Relaxed structures from a DFT study of the aqueous cleavage of the Al-N bond of AlF2(H2O)-NHAl(OH)2(H2O) (a cluster model of AlN) by HF2⁻; 3 further explicit waters

They can include metastable forms and fragments. Learned potentials proposed many of the starting structures.

The reactants' complex (2 Al, 4 F, 14 H, 1 N and 7 O atoms, charge -1, singlet), relaxed in B3LYP-D4 in a continuum of water:
28
pbc="F F F"
O 2.959 -1.144 1.698
Al 1.403 -0.451 1.348
O 0.584 0.223 2.721
O 1.505 0.821 0.049
N 0.398 -1.86 0.528
Al -1.464 -1.649 0.309
O -1.921 0.064 0.12
F -2.258 -2.261 1.671
F -1.925 -2.44 -1.127
F 1.078 0.319 -2.294
F -1.614 1.658 1.888
O 0.347 -2.172 -2.899
O 0.161 3.013 0.542
O -1.358 1.186 -2.143
H 3.62 -0.602 2.149
H -0.219 0.751 2.532
H 1.354 0.586 -0.961
H 1.033 1.696 0.23
H 0.567 -2.719 1.066
H -1.726 0.534 -0.762
H 0.807 -2.05 -0.397
H -1.806 0.773 0.917
H 0.617 -1.249 -2.671
H -0.483 -2.312 -2.41
H -0.552 2.604 1.104
H 0.633 3.626 1.125
H -1.332 2.151 -2.063
H -0.408 0.904 -2.27

The products' complex (2 Al, 4 F, 14 H, 1 N and 7 O atoms, charge -1, singlet), relaxed in B3LYP-D4 in a continuum of water:
28
pbc="F F F"
O 1.277 0.918 0.404
Al -0.248 1.524 1.009
O -0.428 1.161 2.713
O -0.522 3.174 0.48
N -1.674 0.603 0.059
Al 0.666 -2.755 -0.06
O 1.278 -2.136 -1.882
F 0.178 -3.271 1.569
F -0.886 -2.048 -0.41
F 1.934 -1.728 0.549
F 0.973 -4.355 -0.63
O -1.097 -1.51 3.22
O -0.573 2.864 -2.312
O 1.167 0.521 -2.212
H 1.544 0.002 0.614
H -1.128 1.615 3.202
H 0.072 3.87 0.792
H -0.817 -0.593 2.997
H -2.573 0.644 0.55
H 1.231 -1.151 -2.063
H 0.843 -2.57 -2.632
H -0.617 -2.097 2.598
H -1.828 1.01 -0.869
H 1.986 0.827 -2.63
H -0.552 3.077 -1.351
H -0.018 2.062 -2.382
H -1.453 -0.398 -0.089
H 1.264 0.741 -1.236

An intermediate (2 Al, 4 F, 14 H, 1 N and 7 O atoms, charge -1, singlet), relaxed in B3LYP-D4 in a continuum of water:
28
pbc="F F F"
O 1.976 -1.262 1.521
Al 0.539 -1.136 0.527
O -0.018 -2.601 -0.251
O -0.836 -0.544 1.62
N 0.714 0.205 -0.757
Al -0.833 1.489 -1.277
O -1.251 0.265 -2.837
F -2.026 0.431 -0.344
F -2.184 2.559 -1.779
F -0.434 2.496 0.182
F 0.323 2.314 -2.379
O 2.593 1.019 2.833
O -1.6 -2.319 -2.376
O -0.074 1.691 2.663
H 2.069 -2.02 2.114
H -0.181 -3.393 0.279
H -1.045 -2.474 -1.561
H -0.558 0.274 2.169
H 1.458 0.85 -0.476
H -1.392 -0.714 -2.669
H -2.515 -2.477 -2.097
H 1.055 -0.198 -1.635
H 2.438 0.172 2.334
H 3.166 1.55 2.26
H -0.6 0.334 -3.552
H -1.504 -0.171 0.959
H -0.182 2.097 1.765
H 0.901 1.559 2.764

An intermediate (2 Al, 4 F, 14 H, 1 N and 7 O atoms, charge -1, singlet), relaxed in B3LYP-D4 in a continuum of water:
28
pbc="F F F"
O 0.462 -1.101 -1.462
Al -1.216 -0.948 -0.857
O -1.99 -2.453 -1.293
O -1.917 0.523 -1.508
N -1.229 -0.723 1.039
Al 0.264 -0.024 2.047
O -0.656 1.745 1.953
F 1.651 0.68 1.263
F 0.17 0.137 3.766
F 1.02 -1.648 2.123
F 1.606 0.491 -2.771
O -0.844 2.749 -0.435
O 1.839 2.339 -0.899
O 2.096 -2.648 -0.06
H 1.006 -0.344 -2.087
H -2.891 -2.608 -0.979
H -2.058 0.579 -2.463
H 1.857 1.775 -0.097
H -1.415 -1.656 1.424
H -0.745 2.183 1.038
H -0.301 2.421 2.55
H 1.871 -3.589 -0.129
H 0.11 2.701 -0.692
H -1.263 1.972 -0.895
H 1.105 -1.714 -1.004
H 1.802 1.688 -1.645
H -2.068 -0.175 1.262
H 1.734 -2.353 0.812

An intermediate (2 Al, 4 F, 14 H, 1 N and 7 O atoms, charge -1, singlet), relaxed in B3LYP-D4 in a continuum of water:
28
pbc="F F F"
O 1.789 0.591 2.081
Al 0.403 0.061 1.104
O -0.845 1.355 2.003
O 1.599 -1.221 0.19
N -0.07 0.943 -0.51
Al -1.928 0.876 -1.356
O -2.359 -0.881 -0.37
F -1.612 2.407 -2.234
F -1.232 -0.185 -2.676
F -2.54 1.745 0.167
F -3.599 0.711 -1.982
O 3.926 0.203 0.516
O -0.684 -1.275 1.597
O 0.488 -2.058 -2.062
H 1.648 1.356 2.654
H -1.224 1.082 2.852
H -1.801 -1.113 0.436
H 1.26 -1.559 -0.692
H 0.068 1.949 -0.38
H -3.282 -0.882 -0.076
H -0.315 -2.162 1.491
H 0.581 0.698 -1.258
H 4.629 -0.271 0.983
H 3.273 0.468 1.219
H -1.613 1.559 1.382
H 2.518 -0.884 0.067
H 1.085 -2.159 -2.818
H -0.163 -1.354 -2.329

The reactants' complex (2 Al, 4 F, 14 H, 1 N and 7 O atoms, charge -1, singlet), relaxed in B3LYP-D4 in a continuum of water:
28
pbc="F F F"
O 3.211 0.597 0.742
Al 1.444 0.472 0.743
O 0.296 0.802 2.086
O 1.383 2.372 0.246
N 0.567 -0.106 -0.86
Al -1.361 -0.597 -1.1
O -1.779 1.28 -1.496
F -3.107 -0.948 -1.176
F -1.077 -0.974 -2.817
F -0.855 3.212 -0.283
F 1.336 -3.163 -0.261
O -1.713 -0.264 0.847
O 1.521 -1.388 1.439
O -1.01 -2.468 -0.602
H 3.68 -0.21 0.991
H 0.126 1.734 2.279
H 2.002 2.657 -0.444
H 0.452 2.764 0.012
H 1.074 -0.926 -1.209
H -1.403 2.086 -0.97
H 0.731 0.6 -1.583
H -2.732 1.428 -1.594
H -2.571 0.144 1.035
H -1.015 0.204 1.413
H 1.489 -2.16 0.756
H 0.849 -1.586 2.109
H -0.042 -2.797 -0.483
H -1.496 -2.764 0.182
